Calculated properties

crystal & system & method & remark & result \\
\hline
non-crystalline P–Se–S (10 at.% P, 77 at.% Se and 13 at.% S) & - & r2SCAN+rVV10 & a learned potential made the glass; its conductivities tend to be high & Cahill minimum lattice thermal conductivity at 300 K 0.24 W/(m K); κ$_{min}$ (Cahill-Pohl, high-T limit) 0.24 W/(m K); longitudinal acoustic velocity 2.06 km/s; shear wave velocity 1.11 km/s \\
non-crystalline silicon zirconium oxide (Si$_{0.81}$Zr$_{0.19}$O$_2$) & - & r2SCAN+rVV10 & a learned potential made the glass; this method failed its lab check; its conductivities tend to be low & κ$_{AF}$(300 K) 0.802 W/(m K); thermal diffusivity κ/(ρc) at 300 K 0.454 mm²/s \\
amorphous TeO2 & Ni on Te's site, mean over sites & hybrid DFT (HSE06) & this method failed its lab check; a learned potential made the glass; the carrier often lies away from the defect & transition level (0/2-) above E$_v$ 1.54 eV; transition level (0/2-) below E$_c$ 2.38 eV \\
non-crystalline ZrZnO$_x$ (Zr:Zn = 72:28) & - & r2SCAN+rVV10 & a learned potential made the glass & mass density 5.51 g/cm³ \\